{"formula": "rhombohedral Ag₅Cu₃", "sg": "R3m, rhombohedral", "xc": "DFT-r2SCAN", "formation energy [eV/atom]": 0.10}
{"formula": "orthorhombic Ca₆PdAu₅", "sg": "Cmmm, orthorhombic", "xc": "DFT (LDA)", "remark": "doubtful: it includes the strain energy of another functional's geometry", "formation energy [eV/atom]": -0.76}
{"formula": "monoclinic HfSnS₄", "sg": "C2/c, monoclinic", "case": "nanosheet, 1-layer", "xc": "r2SCAN+D3(BJ)", "formation energy [eV/atom]": -1.12}
{"formula": "hexagonal Hf₆MnP₂", "sg": "P6̄2m, hexagonal", "xc": "DFT-HSE06", "remark": "doubtful: it includes the strain energy of another functional's geometry", "formation energy [eV/atom]": -0.60}